Computed values

Q: What does HSE06 give for S on C's site next to vanadium (V, which isn't a vacancy) on Si's site in 4H-SiC in P63mc (4H polytype, charge +2, spin 1/2, on the quasi-cubic site of C and the quasi-cubic site of Si, about Cs symmetry, nucleus: Si with 4 C at 1.87 to 1.90 Å, 3.19 Å from the atom with the most spin, mean of 2 alike) (remark: the isotropic part lacks core polarization)?
A: The A_iso(²⁹Si) is -7.68 MHz and the ²⁹Si anisotropic HFCC A_aniso (A∥ = A_iso + 2A_aniso) is -0.61 MHz.

Q: What does DD-PBE0 on HSE06 geometries give for the Au–Li complex (Au_Si–Li_i) in Si (elemental silicon) (charge 0, spin 1, about C3v symmetry, nucleus: Si with 4 Si at 2.35 to 2.36 Å, 3.84 Å from the atom with the most spin, mean of 6 alike) (remark: the ground state is unsure; the isotropic part lacks core polarization)?
A: The A_iso(²⁹Si) is -4.87 MHz and the ²⁹Si anisotropic HFCC A_aniso (A∥ = A_iso + 2A_aniso) is -1.73 MHz.